First-principles data

According to r²SCAN, an O atom (neighbours Zn at 2.01 Å (which has 4 O), Zn at 2.02 Å (4 O), Zn at 2.05 Å (4 O), Zn at 2.07 Å (4 O); 1.93 Å from the defect) at an O vacancy (charge +2; the missing O was bonded to 4 Zn; nearest metals Zn at 2.0 Å, Zn at 2.1 Å, Zn at 2.2 Å, Zn at 2.8 Å and Zn at 3.3 Å) in amorphous In-Ga-Zn oxide (In:Ga:Zn = 1:1:4) (remark: such values missed their lab check; a learned potential made the glass) has an electric quadrupole coupling constant C_Q of the O-17 nucleus of 1.19 MHz and an EFG asymmetry parameter η of 0.57.
At the LAK on r²SCAN geometries level, an O atom (bonded to 3 Ga; 3.05 Å from the defect) at an O vacancy (charge 0; the missing O was bonded to 2 In, 1 Ga and 1 Zn; nearest metals Zn at 1.5 Å, In at 1.9 Å, Ga at 2.1 Å, In at 3.0 Å and Ga at 3.6 Å) in InGaZnO₄ (amorphous, quench rate = 3 K/ps) (remark: such values missed their lab check; a learned potential made the glass; includes a lasting rearrangement of the glass) shows an electric quadrupole coupling constant C_Q of the O-17 nucleus of 4.50 MHz.
According to HSE06 on r²SCAN geometries, an O atom (bonded to 3 In at 2.03 to 2.10 Å) in amorphous 4:2:3 indium-gallium-zinc oxide (defect-free, quenched sample 4) (remark: such values missed their lab check; a learned potential made the glass) has an electric quadrupole coupling constant C_Q of the O-17 nucleus of 5.49 MHz.
At the HSE06 on r²SCAN geometries level, an O atom (bonded to 4 Zn; 3.20 Å from the defect) at interstitial H (charge +1; as a hydroxyl; nearest metals Zn at 2.3 Å, In at 2.7 Å, Zn at 2.7 Å, Zn at 2.8 Å and In at 2.8 Å) in amorphous ternary oxide containing indium and zinc in a mole ratio of 1 to 3 (remark: such values missed their lab check; a learned potential made the glass) shows an electric quadrupole coupling constant C_Q of the O-17 nucleus of 1.72 MHz.
At the LAK on r²SCAN geometries level, an O atom (bonded to 1 In, 1 Ga and 2 Zn at 1.88 to 2.18 Å) in amorphous 1:3:2 indium-gallium-zinc oxide (defect-free, quenched sample 5) (remark: such values missed their lab check; a learned potential made the glass) shows an electric quadrupole coupling constant C_Q of the O-17 nucleus of 2.28 MHz.
According to r²SCAN, an O atom (bonded to 2 In and 1 Ga; 3.50 Å from the defect) at interstitial H (charge +1; as a hydroxyl; nearest metals In at 2.7 Å, Ga at 2.9 Å, In at 2.9 Å, Ga at 3.2 Å and Ga at 3.3 Å) in amorphous 1:2:1 indium-gallium-zinc oxide (remark: such values missed their lab check; a learned potential made the glass; includes a lasting rearrangement of the glass) has an electric quadrupole coupling constant C_Q of the O-17 nucleus of -4.27 MHz and an EFG asymmetry parameter η of 0.64.
According to HSE06 on r²SCAN geometries, an O atom (bonded to 2 In and 1 Ga; to 2 In and 2 Ga without the defect; 2.33 Å from the defect) at an O vacancy holding one H (charge +1; as H on metal; the missing O was bonded to 1 In and 2 Ga; nearest metals Ga at 1.9 Å, Ga at 2.0 Å, In at 2.3 Å, In at 3.3 Å and Ga at 3.5 Å) in amorphous ternary oxide containing indium and gallium in a mole ratio of 1 to 2 (remark: such values missed their lab check; a learned potential made the glass) has an electric quadrupole coupling constant C_Q of the O-17 nucleus of 5.85 MHz.
At the LAK on r²SCAN geometries level, an O atom (bonded to 1 Ga and 2 Zn; 3.87 Å from the defect) at interstitial H (charge -1; as a hydroxyl; nearest metals Zn at 2.2 Å, Ga at 2.3 Å, Zn at 2.5 Å, Zn at 2.6 Å and Zn at 2.7 Å) in amorphous ternary oxide containing gallium and zinc in a mole ratio of 1 to 5 (remark: such values missed their lab check; a learned potential made the glass; metals trap two of the electrons, and in HSE06 such forms are almost never as stable as charge +1; includes a lasting rearrangement of the glass) shows an electric quadrupole coupling constant C_Q of the O-17 nucleus of 3.54 MHz.